Simulation summary

[Mg(C₆H₄O₂)(H₂O)₄]⁰(aq), octahedral, singlet, ligand bound by 2 phenolic O; ligand, in any protonation state: catecholate; B3LYP-D4/C-PCM with 12 explicit outer waters; mean bond length from Mg to the ligand's phenolic O 2.054 Å; mean Mg–O(water) bond distance 2.128 Å; number of solute–outer water hydrogen bonds with the solute as donor 7; number of hydrogen bonds accepted from outer-sphere water molecules 6